| compound | symmetry | case | functional | result |
|---|---|---|---|---|
| Al3P2As | P3m1 | +1.5% uniaxial strain along [1-100] | PBEsol | lowest zone-center optical phonon frequency (negative if imaginary) 74.35 cm^-1; lattice thermal conductivity at 300 K, averaged over x, y and z 44.28 W/m-K; phonon thermal conductivity perpendicular to the c-axis at 300 K 50.34 W/m-K; c-axis phonon thermal conductivity κ_ph at T = 300 K 32.15 W/m-K; isotopically pure lattice thermal conductivity κ_pure at 300 K, averaged over x, y and z 44.28 W/m-K |
| Br₅K₂P | I4mm, no. 107 | - | r2SCAN | lowest zone-center optical phonon frequency (negative if imaginary) 20.83 cm^-1; mean high-frequency relative permittivity 3.427; direction-averaged n(0) 1.851; refractive index difference n_e − n_o -0.242 |